Computed values

HSE06 run on B6 F24 Mg2 Tc1 in R-3, rhombohedral finished: computed bandgap = 4.71 eV
HSE06 run on K6 Nb5 O28 V5 in Cm, monoclinic finished: computed bandgap = 3.93 eV